First-principles data

With HSE06, we obtain for the (100) face of mawsonite (Cu6Fe2S8Sn) (outermost layer Cu2S2, subsurface CuFe2S2, from the bulk band edges) an ionization potential of 6.4 eV.
With r2SCAN, we obtain for perovskite MnO3V a saturation magnetisation μ_0M_s of 1.43 T and a DOS spin polarization at E_F of 100 %.
With r2SCAN, we obtain for the (001) surface of BaAgInGe2 (space group I-4m2) (ending in half a plane of Ba over Ge) a perpendicular relaxation of the outermost barium atoms away from the slab's central plane of -0.21 Å.
Calculations on 6H-perovskite Ba3BiIr2O9 with r2SCAN yield a ΔE_f of -1.9 eV atom⁻¹.